DFT results

## α-Al2O3 (R-3c, #167), point defect O_i, charge -1, spin 1/2, about C2 symmetry, nucleus: Al with 6 O at 1.82 to 2.02 Å, 3.95 Å from the atom with the most spin, mean of 2 alike
HSE06 results
remark: this charge is never the stable one; the isotropic part lacks core polarization
smallest-magnitude principal value of the ²⁷Al hyperfine tensor: 7.53 MHz
²⁷Al principal hyperfine constant A_ii (middle in magnitude): 7.54 MHz
aluminum-27 A-tensor principal value with the largest magnitude: 10.6 MHz